Computed values

Q: What does MACE-MPA-0 (machine-learned potential) give for Pb substituting for Al in Nb6AlSiC4 (P-6m2) (1 in 4)?
A: The substitution energy is 1.18 eV.

Task: estimate the PBE result for a Sn-on-Ge substitution in antifluorite dimagnesium germanide (1 in 16).
Answer: substitution energy 0.44 eV

Q: What does MACE-MPA-0 (machine-learned potential) give for Li substituting for Na in NaHF2 (R-3m) (1 in 8)?
A: The substitution energy is -0.04 eV.

Q: What does PET-OMAD-S (machine-learned potential) give for a Pb-on-Sn substitution in C15b SnCu4Mg (1 in 4)?
A: The substitution energy is 0.78 eV.

Q: What does vdW-DF-cx give for a Pb-on-Cu substitution in GaCuSiO4 (Cc, monoclinic) (1 in 6) (remark: doubtful: it includes the strain energy of another functional's geometry)?
A: The substitution energy is -0.06 eV.

Task: estimate the LDA result for a Cu-on-Mg substitution (site 2 of 2) in ordered MgGe0.5Si0.5O3 (R3, rhombohedral) (1 in 8).
Answer: substitution energy 5.55 eV

Q: What does PET-OMat-S+D3(BJ) (machine-learned potential) give for a Mg-on-In substitution (site 2 of 5) in AlIn5As6 (P1, triclinic) (1 in 20)?
A: The substitution energy is -0.21 eV.

Task: estimate the PET-OMat-S+D3(BJ) (machine-learned potential) result for an In-on-Mo substitution (site 1 of 4) in MoSSe (P3m1, trigonal) (1 in 12).
Answer: substitution energy 4.17 eV

Task: estimate the PBEsol result for a Mg-on-Ga substitution in GaBP2 (P3m1, trigonal) (1 in 9).
Answer: substitution energy 0.62 eV

Q: What does LDA give for Sb substituting for Sn (site 2 of 2) in SnC (P63mc) (1 in 16) (remark: doubtful: it includes the strain energy of another functional's geometry)?
A: The substitution energy is 1.97 eV.

Task: estimate the LDA result for an Y-on-Zr substitution in ordered Hf0.5Zr0.5 (P-6m2, hexagonal) (under -3% of biaxial strain in the (0001) plane, 1 in 18) (remark: doubtful: it includes the strain energy of another functional's geometry).
Answer: substitution energy 0.41 eV

Task: estimate the SevenNet-l3i5+D3(BJ) (machine-learned potential) result for a Ga-on-In substitution in InScO3 (R3c, rhombohedral) (1 in 8).
Answer: substitution energy -0.36 eV

Q: What does PBE give for a B-on-Ge substitution in chalcopyrite cadmium germanium diarsenide (1 in 8) (remark: doubtful: it includes the strain energy of another functional's geometry)?
A: The substitution energy is 1.32 eV.

Q: What does PBEsol+D3 give for a Zn-on-In substitution (site 2 of 3) in ordered In0.75Ga0.25P0.75As0.25 (Cm, monoclinic) (1 in 12) (remark: doubtful: it includes the strain energy of another functional's geometry)?
A: The substitution energy is 0.47 eV.

Q: What does PBE give for a Ta-on-Nb substitution in δ′-niobium(III) nitride (1 in 18)?
A: The substitution energy is 0.13 eV.

Q: What does LDA give for a Sb-on-Ge substitution (site 1 of 2) in ZrSnGe2Si2N8 (Pm, monoclinic) (1 in 6) (remark: doubtful: it includes the strain energy of another functional's geometry)?
A: The substitution energy is 3.01 eV.